Computed values

| crystal | space group | system | functional | remark | γ_surf [J m-2] |
|---|---|---|---|---|---|
| lead oxide Pb2O3 | Pnma, no. 62 | (001)-oriented surface, d_slab = 11.7 Å | r2SCAN+rVV10 | doubtful: the cells may differ in a second way, such as a distortion that only some of them made, so their differences needn't come from the stated change | 0.88 |
| wurtzite BP | P63mc | (10-10) surface, 13.8 Å film | DFT (PBEsol) | - | 1.68 |
| Ca2NH | Fd-3m, no. 227 | (001)-oriented surface, d_slab = 12.5 Å | DFT (PBEsol) | - | 0.65 |
| LaRuSbO6 | P312, no. 149 | (11-20)-oriented surface, d_slab = 5.3 Å | hybrid DFT (HSE06) | - | 1.16 |
| Sc3GeTe2 | C2/c | (010) surface, 6.0 Å film | hybrid DFT (HSE06) | doubtful: it includes the strain energy of another functional's geometry | 1.41 |
| Sr-Pt-Zn compound SrPtZn | P4/nmm, no. 129 | (100)-oriented surface, d_slab = 8.7 Å | GAM | doubtful: it includes the strain energy of another functional's geometry | 0.63 |
| Mo-Cu compound MoCu5 | P4/mmm, no. 123 | (110)-oriented surface, d_slab = 5.4 Å | hybrid DFT (HSE06) | doubtful: it includes the strain energy of another functional's geometry | 1.87 |
| chromium bromide CrBr2 | P42/mnm, no. 136 | (001)-oriented surface, d_slab = 5.6 Å | hybrid DFT (HSE06) | doubtful: it includes the strain energy of another functional's geometry | 0.51 |
| Cd5ZnSe6 | P31m | (10-10) surface, 6.4 Å film | Stillinger-Weber (force field) | - | 0.79 |
| B3PAsSb | Cm, no. 8 | (010)-oriented surface, d_slab = 3.4 Å | MS1 | doubtful: it includes the strain energy of another functional's geometry | 1.05 |
| L12 TiPt3 | Pm-3m | (311) surface, 4.7 Å film | MEAM (force field) | - | 2.74 |
| Ru2GeSi | P21, no. 4 | (001)-oriented surface, d_slab = 4.8 Å | DFT-LDA | doubtful: it includes the strain energy of another functional's geometry | 2.43 |
| Ca3STe2 | P63/mmc, no. 194 | (10-10)-oriented surface, d_slab = 7.3 Å | DFT (r2SCAN) | doubtful: the cells may differ in a second way, such as a distortion that only some of them made, so their differences needn't come from the stated change | 0.83 |
| WIrCo2 | Cmcm | (001) surface, 8.3 Å film | hybrid DFT (HSE06) | doubtful: it includes the strain energy of another functional's geometry | 2.50 |
| Bi3Se3O | P63/m, no. 176 | (0001)-oriented surface, d_slab = 12.1 Å | GAM | doubtful: it includes the strain energy of another functional's geometry | 0.11 |
| silver aluminum selenide AgAlSe2 | P42/m, no. 84 | (101)-oriented surface, d_slab = 17.2 Å | DFT-LDA | doubtful: it includes the strain energy of another functional's geometry | 0.37 |